amorphous InGaZnO4 of low density (5.24 g/cm³), O atom (bonded to 1 Ga and 3 Zn; to 1 Ga and 2 Zn without the defect; 3.07 Å from the defect) at an O vacancy holding one H (charge +1; as H on metal; the missing O was bonded to 2 In and 2 Zn; nearest metals Zn at 1.7 Å, In at 2.3 Å, Zn at 2.4 Å, In at 2.8 Å and Zn at 4.3 Å) by HSE06 on r2SCAN geometries (remark: such values missed their lab check; a learned potential made the glass; includes a lasting rearrangement of the glass) → quadrupole coupling C_Q of ¹⁷O -1.75 MHz